{"formula": "(11-20)-oriented alpha-GeTe surface", "sg": "R3m", "case": "slab thickness = 6.3 Å", "xc": "HSEsol", "E_vac − E_VBM [eV]": 5.35}
{"formula": "(1 0 0)-oriented La2PtAlSi2 surface", "sg": "Imm2", "case": "slab thickness = 4.3 Å", "xc": "DFT-PBE", "surface energy per unit area [J/m^2]": 1.15}